Simulation summary

Formula & Case & Theory & Length of the new Si-Si bond in the product [Å] & Length of the newly formed Cl–Si bond in the product [Å] \\
\hline
clean Si(111)-2×2 with adatoms & reaction SiH3Cl(g) → SiH3* + Cl* (dissociative adsorption; SiH3 goes to the Si rest atom and Cl to the Si adatom) at an adatom and the nearest rest atom (bare Si and bare Si), 1.54 nm² cell & r2SCAN+rVV10 & 2.35 & 2.07 \\